DFT results

K2NaLaF6 [I4/m, #87]; PET-MAD-S 1.6 (machine-learned potential) (remark: without LO-TO splitting); highest zone-center phonon: 454 cm⁻¹
Ni2Cu [P-3m1, #164], biaxial ε∥ = +1.5%, (0001) plane; AM05; volume: 10.8 Å³ per atom
BaAl2Ga2O7 [P63/m, #176]; hybrid DFT (HSE06); volume: 12.2 Å³ per atom
TiSnPtTe6 [Cm], -3.6% biaxial strain in the (010) plane; rev-vdW-DF2; density of states within about 0.2 eV of the Fermi level: 0.387 states/eV per atom; mean in-plane stress, positive in tension: -2.669 GPa
YCo [Cmcm, #63], in the YAl lattice; hybrid DFT (HSE06) (remark: doubtful: it relaxed to a cell whose proportions differ from the given one's by over 8%); magnetic moment: 0.52 μB per atom; vs experiment: YCo (amorphous): saturation moment per atom 0.3 μB (film, 4.2 K)
Pb3Sb2O8 [C2/m, #12], biaxial ε∥ = -3%, (001) plane; rev-vdW-DF2; volume: 16.1 Å³ per atom
Mn5Co [P-62m]; r²SCAN-L; density of states within about 0.2 eV of the Fermi level: 1.257 states/eV per atom
In3GaAs3P [P4/mmm], +2.4% biaxial strain in the (001) plane; hybrid DFT (HSE06); density of states within about 0.2 eV of the Fermi level: 0.443 states/eV per atom